Simulation summary

MgHgZnS3 in P3m1, -1.6% biaxial strain in the (0001) plane; DFT-PBEsol (remark: doubtful); orientationally averaged electronic relative permittivity εr,∞: 6.486; long-wavelength index of refraction (isotropic average): 2.547
W2Mo2S3Se5 in P3m1; PBE+D3(BJ) (remark: doubtful); orientationally averaged electronic relative permittivity εr,∞: 13.22